When a Ga atom (with a share of the trapped electrons; neighbours O at 1.90, 1.91, 1.92 and 2.32 Å; nearest metal Ga at 2.71 Å; 1.67 Å from the defect) at an O vacancy (charge 0; the missing O was bonded to 1 In, 2 Ga and 1 Zn; nearest metals Ga at 1.5 Å, Ga at 1.7 Å, Zn at 2.2 Å, In at 2.4 Å and Ga at 3.5 Å) in am-InGaZnO4 is calculated with r²SCAN ΔSCF (remark: not checked against measurements; a learned potential made the glass), the core-electron binding energy shift ΔCEBE of Ga 2p from the Ga mean in the defect-free film is -0.06 eV.

We ran RPBE//rev-vdW-DF2 on Al(CH3)3* on Mo(321) (remark: the same calculation in rev-vdW-DF2 missed its lab check; some starts fell apart, so it may be short-lived) and found that its adsorption energy (negative values indicate binding) is -1.29 eV and its E_f [reference phases: Al(s), CH4(g), H2(g)] is 0.82 eV.

When the Σ = 19 (532)[-111] symmetrical tilt GB in fcc Cu is calculated with r2SCAN meta-GGA, the r_max of interstitial sites (site centre to nearest nucleus) is 1.97 Å.

We ran r²SCAN on HSE06 geometries on a vacancy on the O sublattice (V_O) in rutile (titanium dioxide) (charge 0, spin 1, about C1 symmetry, nucleus: Ti with 6 O at 1.98 to 2.05 Å, 5.45 Å from the atom with the most spin) (remark: hardly checked against measurements for such a metal; the orbital term is left out, and may be large; in a test radical the isotropic part was over 25% off the all-electron value) and found that its ⁴⁷Ti anisotropic hyperfine coupling b (A∥ = a + 2b) is 4.22 MHz.

We ran optB88-vdW//rev-vdW-DF2 on HCl on the SiCl-modified CoSi2(111) slab (silicon termination, initial SiCl surface density 5.4 per nm²) (1.12 nm² cell) (remark: the same calculation in rev-vdW-DF2 missed its lab check on clean surfaces) and found that its adsorption energy (negative values indicate binding) is -0.36 eV and its shift in adsorption energy vs. the clean surface (positive if weaker) is -0.11 eV.

We ran HSE06 hybrid DFT on an O vacancy near the interface of SiO2 on the (0001) and (000-1) faces of 4H-SiC (3.1 Å into the amorphous SiO2 from interface 1, the Si face, (0001), of 4H-SiC against SiO2, at a site bonded to 2 Si) (remark: one site in one model; shallow levels aren't counted) and found that its favored charge state with the Fermi energy at the 4H-SiC VBM is 2 e and its most stable charge state when E_F lies at the CBM of 4H-SiC is 0.00 e.

When the reaction of ZnCl2 with HI to form ZnClI and HCl in the gas phase is calculated with r²SCAN-D4//ωB97X-D3(BJ) (remark: the same calculation in ωB97M-V missed its lab check on activation energies), the ΔH‡ (298 K, singlet path, vs. separated reactants) is -19.2 kJ/mol.

When a freestanding [100]-oriented nanowire, 1.74 nm in diameter, of cubic cobalt aluminide (#221) (60 atoms per repeat, as Al30Co30) is calculated with RPBE on rescaled PBEsol geometries (remark: this method missed its lab check on elements' work functions), the work function is 4.23 eV.

When an isolated neutral C–In atom pair (lowest electronic state found) is calculated with scalar-relativistic r²SCAN, the HOMO energy at 1.6 Å is -5.16 eV, the HOMO energy at 1.8 Å is -5.18 eV and the HOMO energy at 2 Å is -5.35 eV.

When an O atom (bonded to 3 In; to 4 In without the defect; 3.74 Å from the defect) at interstitial H (charge -1; as a hydroxyl; nearest metals In at 2.6 Å, In at 2.7 Å, In at 2.8 Å, In at 2.9 Å and In at 2.9 Å) in am-In2O3 is calculated with HSE06 on r²SCAN geometries (remark: such values missed their lab check; a learned potential made the glass; it may ionize in a larger cell; metals trap two of the electrons, and in HSE06 such forms are almost never as stable as charge +1; includes a lasting rearrangement of the glass), the electric quadrupole coupling constant C_Q of the O-17 nucleus is 2.77 MHz.

We ran rev-vdW-DF2 on the reaction SiBr3I* → SiBr3* + I* on Si-terminated tetragonal WSi2(112) and found that its breaking Si-I bond distance at the TS is 3.43 Å, its imaginary frequency of the transition state (magnitude, rigid slab) is 92 cm^-1, its net adsorbate charge at the transition state from Bader analysis is -0.85 e and its E_ZPE(TS) − E_ZPE(IS) is 0.00 eV.

We ran RPBE + transition-state theory with a kT/h prefactor on a Si dangling bond (backed by two Si and one Ge, a centre of the Pb family) near the interface of SiO2 layer on Si0.75Ge0.25(001) strained to match silicon in-plane (0.9 Å into the Si0.75Ge0.25 from interface 1, total charge 0, reaction: Si• + NH3 → Si-NH2 + H) (remark: one path at one site in one model; the bonds that change differ from those named; the released atom ends up bonded, not free; may include a change elsewhere in the stack; the products have a lower arrangement; not checked against measurements) and found that its log10(k_reverse [s⁻¹]) at 125 °C, incl. ZPE is 8.9 and its log10(k_reverse [s⁻¹]) at 400 °C, incl. ZPE is 10.8.

When the gas-phase reaction AsI3 → AsI2 + I is calculated with a collision-limit estimate on PBE0-D3(BJ) (remark: not checked against measurements), the upper-bound log10 k(p→∞) at 200 °C, with k in s⁻¹ is -3.3, the upper-bound log10 k(p→∞) at 300 °C, with k in s⁻¹ is 0.3 and the upper-bound log10 k(p→∞) at 400 °C, with k in s⁻¹ is 2.7.

When gaseous SiF2(OH) (name: difluoro(hydroxo)silicon) is calculated with binary-encounter-Bethe (BEB) theory on Hartree-Fock orbitals with an ωB97M-V threshold (remark: not checked against measurements), the k_iz (Maxwellian, T_e = 2 eV) is 8.1e-17 m³/s, the k_iz (Maxwellian, T_e = 3 eV) is 6.3e-16 m³/s, the k_iz (Maxwellian, T_e = 5 eV) is 4.4e-15 m³/s and the k_iz (Maxwellian, T_e = 10 eV) is 2.8e-14 m³/s.

We ran RPBE ΔSCF on r²SCAN+rVV10 geometries on a surface O atom (bonded to 3 Ti; accepting an H bond from F; 0.1 Å below the adsorbate-free surface's top heavy atom) beside reacted ClF3 (split into Cl (on Ti), 2 × F (on Ti) and HF (with H from the slab, with no bond to the surface)) on TiN(111), with a full layer of O in the places of the next N, and H on one O in three (coverage 1.08 per nm²) (remark: its lab check passed, but had no case like this; an idealized termination; other products may be lower) and found that its Fermi-referenced O 1s XPS binding energy calibrated to a single measured peak is 530.07 eV.

When substitutional Sr on the C site (Sr_C) in 3C-silicon carbide (#216) is calculated with DD-RSH-CAM, the r_min(Sr–Si), charge state q = +4 is 2.63 Å, the Sr off-site displacement, q = +4 is 0.14 Å, the r_min(Sr–Si), charge state q = +3 is 2.67 Å, the Sr off-site displacement, q = +3 is 0.11 Å, the r_min(Sr–Si), charge state q = +2 is 2.49 Å and the Sr off-site displacement, q = +2 is 0.92 Å.